Calculated properties

the tungsten molybdenum nitride WMo3N4 (C2/m) was studied in GGA-PBE, where its average DOS within approximately ±0.2 eV of the Fermi level equals 0.464 states/eV per atom, its VRH shear modulus G equals 228.1 GPa and its E_Hill equals 563.9 GPa.